Formula & Space group & Case & Method & Remark & Result \\
\hline
L12 TiPt3 & Pm-3m & +1.2% biaxial strain in the (001) plane & AM05 & - & lowest optical-branch frequency at the BZ center (negative for an imaginary mode) 100.4 cm-1 \\
AlVO$_{3}$ & Pm-3m & - & PET-OMat-S (machine-learned potential) & - & lowest optical-branch frequency at the BZ center (negative for an imaginary mode) -275.0 cm-1 \\
Li$_{2}$AuGa & F-43m & - & DFT-PBEsol & - & lowest optical-branch frequency at the BZ center (negative for an imaginary mode) 133.8 cm-1 \\
MnFe$_{2}$CoPd$_{8}$ & Pmm2 & - & MACE-MPA-0 (machine-learned potential) & - & lowest optical-branch frequency at the BZ center (negative for an imaginary mode) 76.29 cm-1 \\
In$_{3}$Ga$_{3}$WO$_{12}$ & R3 & - & PET-MAD-S 1.6+D3(BJ) (machine-learned potential) & - & lowest optical-branch frequency at the BZ center (negative for an imaginary mode) 82.36 cm-1 \\
CdBe4S5 & R3m & - & DFT-PBEsol & - & lowest optical-branch frequency at the BZ center (negative for an imaginary mode) 51.28 cm-1; ε$_{∞}$ (isotropic average) 5.706; orientationally averaged refractive index in the long-wavelength limit 2.389 \\
RuAl2 & I4/mmm & -1.5% uniaxial strain along [100], other dimensions held & DFT-PBEsol & - & lowest optical-branch frequency at the BZ center (negative for an imaginary mode) 259.3 cm-1 \\
LiNiGaCl$_{6}$ & P-31c & - & MACE-MPA-0 (machine-learned potential) & not the ground state & lowest optical-branch frequency at the BZ center (negative for an imaginary mode) 71.02 cm-1 \\